RPBE gives the surface vacancy on fcc Ir(311) (unreconstructed surface) (remark: the same calculation in r2SCAN missed its lab check on pure metals' adatoms) a migration barrier (along [0-11]) of 1.77 eV, an activation energy of diffusion, formation plus migration (along [0-11]) of 2.30 eV, a migration barrier (across [0-11]) of 1.86 eV and an activation energy of diffusion, formation plus migration (across [0-11]) of 2.39 eV.
DFT-HSE06 gives interstitial H diffusion in beta-Si3N4 [P63/m, No. 176] (path: the lowest for long-range travel along one line, charge +1) (remark: not checked against measurements) a migration barrier of 1.25 eV, a migration volume (positive if pressure raises the barrier) of -1.0 Å³, a slope of the migration barrier with tensile biaxial strain in the (001) plane of 11 meV/%, a slope of the migration barrier with tensile strain under uniaxial stress along [100] (minimum over orientations) of -32 meV/% and a slope of the migration barrier with tensile strain under uniaxial stress along [100] (maximum over orientations) of 36 meV/%.
RPBE predicts that Cu_Al-V_Al pair in CuAl2 [I4/mcm, No. 140] (remark: the same calculation in r2SCAN missed its lab check on diffusion in compounds; a lower path may exist) has a migration barrier (in the basal plane) of 0.65 eV, an activation energy of diffusion, formation plus migration (in the basal plane, stoichiometric crystal at 300 °C) of 2.27 eV, a migration barrier (along c) of 0.56 eV and an activation energy of diffusion, formation plus migration (along c, stoichiometric crystal at 300 °C) of 2.18 eV.
RPBE on r2SCAN geometries predicts that Ru migration by the interstitial mechanism in TaSi2 [P6222] (remark: not checked against measurements) has a migration barrier (along [100]) of 2.02 eV, a migration barrier (in all three dimensions) of 2.15 eV and a solution energy at the highest saddle (against bulk Ru) of 4.56 eV.
DFT-PBEsol gives a single Sc vacancy at the mixed Sc/Si-terminated ScSi(001) surface (CrB type) (unreconstructed surface) (remark: the same calculation in r2SCAN missed its lab check on pure metals' adatoms; a lower path may exist) a migration barrier (along [100]) of 1.53 eV, an activation energy of diffusion, formation plus migration (along [100], stoichiometric crystal at 300 °C) of 2.72 eV, a migration barrier (across [100]) of 2.81 eV and an activation energy of diffusion, formation plus migration (across [100], stoichiometric crystal at 300 °C) of 3.99 eV.
DFT-PBEsol predicts that diffusion of the interstitial N along the Σ3 (111)[1-10] symmetric tilt grain boundary in CsCl-type IrAl (remark: not checked against measurements) has a migration barrier (along [1-10]) of 0.72 eV, a migration barrier (along [11-2]) of 0.72 eV, a migration barrier in the easiest direction minus the bulk's of 0.23 eV and a migration barrier in the easiest direction minus the bulk's, plus the segregation energy of -2.12 eV.
PBEsol on r2SCAN geometries predicts that Pt diffusion by exchange with a vacancy in ZrN [Fm-3m, No. 225] (substitutional on the N site, paired with V_N) (remark: not checked against measurements; activation energies built on it missed their lab check) has a migration barrier (in all three dimensions) of 3.56 eV and a top of the highest hop in which the guest moves (above the lowest guest-vacancy pair) of 2.92 eV.
DFT-r2SCAN gives a V_Si center in YSi [Cmcm, No. 63] (remark: this method missed its lab check on diffusion in compounds; uses lower magnetic states in which it wasn't relaxed) a migration barrier (along c) of 0.94 eV and an activation energy of diffusion, formation plus migration (along c, stoichiometric crystal at 300 °C) of 3.02 eV.